Simulation summary

1. Ca$_{7}$PtTa$_{16}$O$_{48}$ (I4/mmm): r2SCANh computed band gap with spin-orbit coupling 2.69 eV, density 7.44 g/cm³, energy above competing phases 81 meV/atom
2. Ta$_{5}$NbIr$_{4}$Pt$_{2}$Al$_{4}$Sb$_{2}$ (C222): hybrid DFT (HSE06) computed band gap with spin-orbit coupling 0.69 eV
3. Hf$_{4}$Ti$_{11}$WO$_{32}$ (P1): hybrid DFT (HSE06) computed band gap with spin-orbit coupling 1.17 eV, density 6.24 g/cm³, energy above competing phases 58 meV/atom
4. LiTl$_{5}$Ag$_{4}$S$_{10}$ (Pc): hybrid DFT (HSE06) computed band gap with spin-orbit coupling 0.80 eV
5. LiTlMg2Zn4S8 (P-42m): hybrid DFT (HSE06) computed band gap with spin-orbit coupling 2.70 eV
6. Ca$_{6}$BiGe$_{8}$O$_{24}$ (C2): hybrid DFT (HSE06) computed band gap with spin-orbit coupling 1.79 eV, density 4.97 g/cm³, energy above competing phases 74 meV/atom
7. Mg$_{11}$GeTe$_{8}$Se$_{4}$ (P1): HSEsol computed band gap with spin-orbit coupling 1.99 eV, density 3.78 g/cm³, energy above competing phases 60 meV/atom
8. Ga$_{8}$SbAs$_{7}$ (C2): hybrid DFT (HSE06) computed band gap with spin-orbit coupling 1.04 eV